Simulation summary

The (110) surface plane of ScTi2Co3 in P4/mmm (8.4 Å film) was studied in SevenNet-0 (machine-learned potential), where its γ_surf equals 1.4 J/m2.
The (001) surface of ZrNbSb in I4/mmm (14.9 Å film) was studied in PET-OMAD-S (machine-learned potential), where its γ_surf equals 0.9 J/m2.